DFT results

1. MgZn3Se2TeS (space group Cm): B1WC V/N 24 Å³ per atom
2. Al$_3$Cu$_2$Hf$_3$Rh (space group P31m), $\mathrm{Zn_{Al}}$ defect, 1 of 9 replaced: DFT (r2SCAN) density of electronic states g(E) within roughly 0.4 eV on either side of the Fermi level 0.604 states/eV per atom
3. AsIn$_5$Sb$_4$ (space group I$\bar{4}$): MACE-MPA-0+D3(BJ) (machine-learned potential) V/N 33 Å³ per atom
4. Ag$_2$Cu$_7$ (space group R$\bar{3}$), $\mathrm{Au_{Cu}}$ defect (next to 6 Ag and 6 Cu), 1 of 28 replaced: hybrid DFT (HSE06) (remark: doubtful: it includes the strain energy of another functional's geometry) substitution energy -0.1 eV
5. C$_7$Hf$_4$Nb$_2$Ti (space group Imm2), $\mathrm{N_{C}}$ defect (site 3 of 7), 1 of 14 replaced: DFT (r2SCAN) density of electronic states g(E) within roughly 0.4 eV on either side of the Fermi level 0.236 states/eV per atom
6. 2H-CuAlO2 (space group P63/mmc), Mn substituting for Cu, 1 in 8: r2SCAN+rVV10 calculated largest energy gap near the Fermi level 0.256 eV, calculated HOMO-LUMO energy gap ΔE$_{HL}$ 0.100 eV
7. Nb3Ru4Ga (space group R-3m), Pd substituting for Ru (next to 3 Ga, 5 Nb and 6 Ru), 25% Pd: WC density of electronic states g(E) within roughly 0.4 eV on either side of the Fermi level 0.805 states/eV per atom
8. orthorhombic silicon diarsenide, sheet, thickness 1 layer: HSE06+D3 ionization potential 5.7 eV
9. GaSiP (space group Cm): DFT (r2SCAN) V/N 20 Å³ per atom
10. PdTaZn$_2$ (space group P4/mmm), (110) face, 6.1 Å thick film: DFT (PBEsol) (remark: doubtful: the k-mesh, or the interpolation on it, may be too coarse) density of electronic states g(E) within roughly 0.2 eV on either side of the Fermi level 0.789 states/eV per atom
11. AgZnZr$_4$ (space group P4/mmm), (101) face, 9.4 Å thick film: BEEF-vdW density of electronic states g(E) within roughly 0.2 eV on either side of the Fermi level 1.147 states/eV per atom
12. IrPt$_3$Sb$_8$ (space group R$\bar{3}$), (0001) face, 3.7 Å thick film: hybrid DFT (HSE06) density of electronic states g(E) within roughly 0.2 eV on either side of the Fermi level 0.313 states/eV per atom
13. C$_6$Ca (space group P6$_3$/mmc): SCAN+rVV10 density of electronic states g(E) within roughly 0.4 eV on either side of the Fermi level 0.204 states/eV per atom
14. GaNi$_8$Y$_3$ (space group Cm), $\mathrm{Ga_{Y}}^{×}$ defect (next to 1 Ga, 12 Ni and 3 Y), 36 atoms per supercell, pure elements as reference: SG4 (remark: doubtful: it includes the strain energy of another functional's geometry) ΔE$_f$ 0.7 eV
15. Co6Pd (space group I4/mmm), (100) surface, 3.8 Å film: DFT (PBEsol) workfunction 4.4 eV
16. LuGaB2O5N (space group P1), middle pair: r2SCAN+D3(BJ)-ATM calculated largest energy gap near the Fermi level 2.933 eV, calculated HOMO-LUMO energy gap ΔE$_{HL}$ 1.577 eV
17. As$_3$NPd$_2$ (space group P2$_1$): DFT (r2SCAN) V/N 16 Å³ per atom
18. Fe$_2$InLa$_2$ (space group P4/mbm): PBEsol+DMFT largest persistent d-electron local moment in the paramagnet 1.906 μB, largest equal-time local magnetic moment of any d shell 2.413 μB
19. FrAg2CuTe2 (space group C2/m): DFT (PBEsol) effective mass of electrons 0.35 mₑ
20. PdSn (space group P6$_3$/mmc), (10$\bar{1}$0) face, 14.1 Å thick film: r2SCAN+rVV10 E$_{surf}$ 1.2 J/m²
21. AgLuTe$_2$ (space group P$\bar{3}$m1), (11$\bar{2}$0) face, 10.6 Å thick film: DFT-LDA electron affinity χ 4.4 eV
22. AlAs$_4$BGa$_2$ (space group R3m), (11$\bar{2}$0) face, 7.7 Å thick film: DFT (r2SCAN) E$_{surf}$ 0.6 J/m²
23. Hf$_2$Ir$_9$Nb (space group P$\bar{3}$m1): AM05 density of electronic states g(E) within roughly 0.4 eV on either side of the Fermi level 0.575 states/eV per atom, energy of mixing ΔE$_{mix}$ (reference states: NbIr$_3$ and HfIr$_3$, both in space group Pm$\bar{3}$m) -12.71 meV per atom
24. CrW (space group P4/nmm), (001) face, 18.0 Å thick film: DFT (r2SCAN) nearest-neighbor distance averaged over all atoms 2.553 angstrom, z$_{max}$ − z$_{min}$ of the slab's atomic positions 16.13 angstrom, separation of the closest pair of atoms 2.507 angstrom